DFT results

Q: What does RPBE give for diffusion of the O interstitial or interstitialcy along the (10-13) twin boundary in WC-type TaN (remark: not checked against measurements)?
A: The migration activation energy E<sub>a</sub>,m parallel to [1-210] is 1.86 eV, the migration activation energy E<sub>a</sub>,m parallel to [30-3-2] is 4.34 eV, the migration barrier along the easiest direction, referenced to bulk is -1.90 eV and the migration barrier in the easiest direction minus the bulk's, plus the segregation energy is -4.99 eV.

Q: What does optB86b-vdW on r²SCAN geometries give for antimony diffusion by exchange with a vacancy in molybdenum disilicide in I4/mmm (substituting for Si, as a complex with a vacant Si site) (remark: not checked against measurements; activation energies built on it missed their lab check)?
A: The in-plane migration barrier, (001) plane is 0.90 eV, the upper-bound activation energy for migration in three dimensions is 1.64 eV and the maximum saddle-point energy of the dopant-moving jumps, with the lowest dopant–vacancy pair as zero is 0.77 eV.